{"compound": "AlIn2P3", "space_group": "P-3m1", "system": "P-3m1 chemical order, 17% hetero-pairs", "method": "PET-OMAD-S (machine-learned potential)", "relative energy taking the P-3m1 atomic ordering with 33% unlike-species pairs as zero [meV atom⁻¹]": 2.080}
{"compound": "NbTaTiC3", "space_group": "P-3m1", "system": "P-3m1 chemical order, 0% hetero-pairs", "method": "SevenNet-0 (machine-learned potential)", "relative energy taking the P-3m1 atomic ordering with 33% unlike-species pairs as zero [meV atom⁻¹]": 9.135}
{"compound": "Ga3Te2S", "space_group": "P-3m1", "system": "P3m1 chemical order, 17% hetero-pairs", "method": "LDA", "remark": "doubtful: it includes the strain energy of another functional's geometry", "relative energy taking the P-3m1 atomic ordering with 33% unlike-species pairs as zero [meV atom⁻¹]": -7.276}
{"compound": "K2NaCl3", "space_group": "P3m1", "system": "P3m1 order with 33% unlike pairs", "method": "r2SCAN", "remark": "doubtful: it includes the strain energy of another functional's geometry", "relative energy taking the P-3m1 atomic ordering with 33% unlike-species pairs as zero [meV atom⁻¹]": -0.013}
{"compound": "Sn3STe2", "space_group": "P3m1", "system": "P3m1 chemical order, 33% hetero-pairs", "method": "PBE", "relative energy taking the P-3m1 atomic ordering with 33% unlike-species pairs as zero [meV atom⁻¹]": -0.030}